DFT results

ZrTiCl8 (P2), 1 + 1 superlattice | PBE+D3(BJ) | mean interatomic distance between titanium and its 6 nearest neighbouring atoms: 2.381 Å | mean interatomic distance between zirconium and its 6 nearest neighbouring atoms: 2.491 Å
TaS$_{2}$, nanosheet, bilayer, parallel stacking, S over Ta | PBE+D3(BJ) | density of electronic states g(E) within roughly 0.2 eV on either side of the Fermi level: 0.483 states/eV per atom | interlayer binding energy of the bilayer: 0.509 J/m²
ZrScRu$_{6}$C$_{2}$ (P4/mmm, #123), SL with (m, n) = (1, 1) | PBE | elastic Debye temperature θ$_{D}$: 562.9 K
HfTiZr2N4 (P2/m), 2 + 2 superlattice | PBE | V/N: 11.5 Å3/atom
hexagonal LaCl$_{3}$ (P6$_{3}$/m, #176) | MACE-MPA-0 (machine-learned potential) | V/N: 27.4 Å3/atom
Ag2InGaSe4 (P2221), 2 + 2 superlattice | r2SCAN | electron effective mass m*: 0.08 mₑ
LuZr (P$\bar{3}$m1, #164), SL with (m, n) = (2, 2) | MACE-MPA-0 (machine-learned potential) | V/N: 26.1 Å3/atom
hcp Ti | TPSS (remark: doubtful: the average over energy may be far from the value at the Fermi level itself, and can even change the other way) | density of electronic states g(E) within roughly 0.4 eV on either side of the Fermi level: 1.164 states/eV per atom